First-principles data

We ran HSE on a Fe-for-Pt substitution (Fe_Pt) in lithium platinum hydride Li2PtH6 (Fm-3m, no. 225) (substituted fraction x = 1/8) and found that its theoretical gap between filled and empty levels is 3.378 eV, its net spin moment of the cell is 2 μB and its largest spin moment on one atom is 2.194 μB. We ran r2SCAN+D3(BJ) on an As-for-Se substitution (As_Se) (next to 2 Pd and 1 Sn) in palladium tin selenide PdSnSe4 (C2/m, no. 12) (substituted fraction x = 1/24) and found that its theoretical gap between filled and empty levels is 0.000 eV. We ran GGA-PBEsol on Ge2Si (Cm) and found that its theoretical gap between filled and empty levels is 0.136 eV. When an As-for-P substitution (As_P) in calcium gold phosphide CaAuP (P63/mmc, no. 194) (substituted fraction x = 1/8) is calculated with WC, the theoretical gap between filled and empty levels is 0.000 eV. When a Zn-for-Mg substitution (Zn_Mg) in magnesium indium tin arsenide MgIn2SnAs4 (I-42m, no. 121) (substituted fraction x = 1/4) is calculated with GGA-PBEsol, the theoretical gap between filled and empty levels is 0.000 eV. We ran GGA-PBEsol on neutral antisite Ge on the S sublattice (Ge_S) (next to 1 Cr, 1 Cu and 2 Ge) in CrCuGeS4 (C2/m, no. 12) (28 atoms/cell) (remark: doubtful: it relaxed to a cell whose proportions differ from the given one's by over 8%) and found that its theoretical gap between filled and empty levels is 0.000 eV. When an Ir-for-Ag substitution (Ir_Ag) in monoclinic Ag2CO3 (25% Ir substitution) is calculated with HLE17 (remark: doubtful: the moment doesn't fit the electron count, so bands are partly filled on this k-mesh), the theoretical gap between filled and empty levels is 0.000 eV. When Ga4PAsSb2 (Pmm2, no. 25) is calculated with vdW-DF2, the theoretical gap between filled and empty levels is 0.015 eV.